DFT results

At the DD-PBE0 on HSE06 geometries level, the Ru interstitial (Ru$_\text{i}$) in α-Al$_{2}$O$_{3}$ (No. 167) (charge +3, spin 1/2, about C1 symmetry, nucleus: Ru with 6 O at 1.93 to 2.07 Å and 1 Al at 2.26 Å, part of the defect and with the most spin) (remark: not checked against measurements) shows a C$_{Q}$(¹⁰¹Ru) of -189 MHz.
According to r2SCAN, an O atom (bonded to 3 Ga; 2.95 Å from the defect) at an O vacancy (charge 0; the missing O was bonded to 2 Ga and 1 Zn; nearest metals Ga at 1.2 Å, Ga at 1.6 Å, Zn at 2.5 Å, Ga at 3.1 Å and Ga at 3.3 Å) in amorphous Ga-Zn-O with Ga:Zn = 5:1 (remark: such values missed their lab check; a learned potential made the glass) has a C_Q(¹⁷O) of 5.38 MHz and an EFG asymmetry parameter η of 0.33.
According to r2SCAN, O interstitial near the amorphous ZrO$_{2}$/amorphous Al$_{2}$O$_{3}$ interface (distance to interface 2 = 3.2 Å, in a-ZrO$_{2}$, CN(O) = 2 at q = +2, CN(Zr) = 3 at q = -2) (remark: one site in one model; the glass itself may hold the carrier; the same calculation in HSE06 missed its lab check) has a (+1/0) charge transition level above the VBM of amorphous ZrO$_{2}$ of 0.50 eV.
According to RPBE//rev-vdW-DF2, Mo((CH3)3CN)2(N(CH3)2)2 adsorbed on Si-terminated tetragonal MoSi2(112) precovered with 1.8 (CH3)3CN per nm² (1.65 nm² surface supercell) (remark: the same calculation in rev-vdW-DF2 missed its lab check on clean surfaces; the surface itself rearranges) has a binding energy to the surface (negative if bound) of 2.70 eV and a ΔΔE_ads vs. clean surface (positive = weaker binding) of 2.76 eV.
At the PBEsol level, polar o-Hf$_{0.5}$Zr$_{0.5}$O$_{2}$ with 12.5% of the cations replaced by Ce ((001) film, 0% biaxial strain, Hf$_{14}$Zr$_{14}$Ce$_{4}$O$_{64}$ SQS cell, homogeneous polarization switching via the tetragonal phase) (remark: not checked against measurements) shows a transition-state energy for polarization switching, relative to the initial polar state of 38.3 meV per formula unit, a reaction energy of polarization switching, E$_{final}$ − E$_{initial}$, without dopant rearrangement of 3.5 meV per formula unit and a spontaneous polarization P$_{s}$ (half the switched charge along c) of 48.3 μC/cm².
According to r²SCAN+rVV10, the reaction Al-O + NH3 → Al-NH2 + H-O of one molecule with one Al-O bond in LaAlO$_{3}$ in non-crystalline form (for cleavage of one typical 1.81 Å bond between the Al under attack (bound to 4 O) and the departing O (bound to 2 Al and 2 La, at 94°, 97° and 158° to that bond)) (remark: this method missed its lab check on reaction energies; a learned potential made the glass; other bonds change too; the search is unsure in glasses with a metal; the attacked bond doesn't fully break; the search may have missed a lower form) has a G(products) − G(reactants) at 25 °C with each gas at 1 bar of 2.58 eV, a G(products) − G(reactants) at 400 °C with each gas at 1 bar of 3.24 eV and a G(products) − G(reactants) at 900 °C with each gas at 1 bar of 4.07 eV.
According to rev-vdW-DF2, HCOO on PF$_{3}$/Ru(0001) at a precoverage of 2.9 PF$_{3}$/nm² (1.02 nm² surface supercell) has a d$_{min}$(O–Ru), adsorbate O to surface Ru of 2.10 Å, a d(O–C) in the adsorbate of 1.27 Å and a d(C–H) in the adsorbate of 1.10 Å.
At the PBEsol + non-self-consistent spin-orbit coupling on rescaled r²SCAN geometries level, a free-standing 1.3 nm thick (0001) film of TaN (P-6m2) (9 atomic layers, both faces Ta-terminated, with 6.7 Cl atoms/nm² adsorbed in an ordered layer on the top face, 300 K, current along [1-100]) (remark: not checked against measurements; a slightly lower magnetic state may exist; the adsorbed atoms are so close that they probably repel and overlap; for the clean film: functionals differ widely on its moments) shows a G$_{bal}$/G$_{bal}$,clean along the same crystal direction of 0.553.
According to DD-RSH-CAM, a Sb-for-Al substitution (Sb$_\text{Al}$) in Al$_{2}$MgO$_{4}$ spinel has a highest stable charge state of 2 e and a lowest stable charge state q of -4 e.
At the r²SCAN molecular dynamics level, one impact of a neutral 25 eV Ar atom on α-quartz SiO$_{2}$(0001) with 9.7 geminal silanols per nm² (at normal incidence, trajectory 1.53 Å from the outermost O and 1.77 Å from H lying 0.1 Å below the top, 0 K substrate, depths referenced to the uppermost host atom, positive downward, negative above it) (remark: the total energy wasn't well conserved; one trajectory, not a mean) shows a rise in potential energy 33.9 fs into the simulation of 10.66 eV, a rise in potential energy 46.9 fs into the simulation of 11.18 eV, a rise in potential energy 106 fs into the simulation of 12.87 eV, a rise in potential energy 163.2 fs into the simulation of 11.45 eV, a rise in potential energy 212.1 fs into the simulation of 10.21 eV and a rise in potential energy 248.9 fs into the simulation of 8.82 eV.
According to HISS, a Hg-for-Sn substitution (Hg$_\text{Sn}$) in rutile SnO$_{2}$ (M$_{tot}$ = 2 μ_B at q = 0, M$_{tot}$ = 1 μ_B at q = -1) (remark: this method missed its lab check) has a (-1/0) level relative to the valence band maximum of 2.00 eV and a (-1/0) level's depth below the conduction band minimum of 2.05 eV.
According to PBEsol ΔSCF on r²SCAN+rVV10 geometries, a surface Ga atom (bonded to 3 O, and to C of the adsorbate; 0.1 Å above the adsorbate-free surface's top heavy atom) beside reacted AlMe2Cl (split into CH3AlCl (on Ga and O) and CH3 (on Ga)) on bare (010) β-Ga$_{2}$O$_{3}$ (at a coverage of 0.73/nm²) (remark: its lab check passed, but had no case like this; the surface is metastable, as it has a lower form; its calibration, in a metal, may not carry over; other products may be lower) has an E$_{B}$(Ga 2p3/2) (adsorbate-free surface E$_{vac}$ = 0, calibrated to one experimental line) of 1122.71 eV.